Simulation summary

monoclinic Ag2CdGeTe2Se2 [C2] ((100) biaxial strain, ε = -1.5%) was studied in GW (G0W0@r2SCAN), where its calculated bandgap energy equals 0.64 eV.
Within mBJ, orthorhombic MgCd2Zn2S5 [Imm2] is found to have a calculated bandgap energy of 3.15 eV.
tetragonal TaHfWMo [P4mm] was studied in r2SCAN, where its electrical resistivity at 300 K equals 16.3 micro-ohm cm.
Within LDA, Mg3Nb2O8 [R-3m] (remark: doubtful: it includes the strain energy of another functional's geometry) is found to have an enthalpy of formation of -2.95 eV atom⁻¹.
cubic Pt7Ag [Fm-3m] (in the unit cell of Pt7Ni) was studied in AM05, where its calculated bandgap energy equals 0.00 eV.
monoclinic Zn6Te5S [Cm] ((001) biaxial strain, ε = +2%) was studied in PET-MAD-S 1.6+D3(BJ) (machine-learned potential), where its lowest zone-centre optic mode frequency (negative when imaginary) equals 38.64 1/cm.
Within rev-vdW-DF2, tetragonal Ti2Ge [I4/mcm] (in the unit cell of Hf2Ge) is found to have an electronic density of states near the Fermi level (within about 0.2 eV) of 0.697 states/eV per atom.
Within RPA@r2SCAN, tetragonal Cu2AgZn [P4/mmm] is found to have an enthalpy of formation of -0.02 eV atom⁻¹.
orthorhombic Ga3BNSb3 [Amm2] was studied in PBEsol, where its enthalpy of formation equals 0.12 eV atom⁻¹.
Within DD-PBE0, spinel cadmium aluminate is found to have a calculated bandgap energy of 5.63 eV.
Within r2SCAN+SOC, Zr6WPt [I4/mmm] is found to have an electronic density of states near the Fermi level (within about 0.2 eV) of 1.037 states/eV per atom.
Within HSE06, monoclinic Mo2InGaO6 [Pm] is found to have a largest on-site spin moment of 1.316 μB.
orthorhombic MgHg2S3 [Immm] was studied in PBEsol, where its lowest zone-centre optic mode frequency (negative when imaginary) equals 46.81 1/cm.
Within r2SCAN, InGaZnO4 [R3m] (-1% uniaxial strain along [0001]) (remark: without LO-TO splitting) is found to have a maximum zone-center phonon frequency (no LO-TO splitting) of 658 1/cm.
Within r2SCAN, Ta2Au [Fmmm] is found to have a unit cell dimension a of 3.636 Å, a b of 4.325 Å, a c lattice constant of 13.40 Å, a theoretical density of 17.61 g/cm³, an average nearest-neighbor distance ⟨dNN⟩ of 2.825 Å and an average nearest-neighbor distance around Ta (CN = 12) of 2.937 Å.
Within MACE-MPA-0 (machine-learned potential), ZrInGa2 [I-4m2] is found to have an enthalpy of formation of -0.38 eV atom⁻¹.